Simulation summary

## the reaction CH3N(C)CH2C(CH)O* → CH3N(C)CH2CO* + CH* on Ni(111)
rev-vdW-DF2 results
remark: this method missed its lab check
energy barrier for the surface reaction from the adsorbed initial state: 0.69 eV

## bare non-crystalline InGaZnO4, C atom (bonded to 3 H and Al; one of 2 alike) of intact adsorbed AlMe2Cl, adsorbed at a surface density of 0.86 × 10¹⁴ per cm²
HSE06 ΔSCF on r2SCAN+rVV10 geometries results
remark: its lab check passed, but had no case like this; one small patch, and a learned potential made the glass; at best metastable, as a reacted form is lower
C 1s BE (vs. E_vac of the adsorbate-free surface, one-point calibration to experiment): 289.08 eV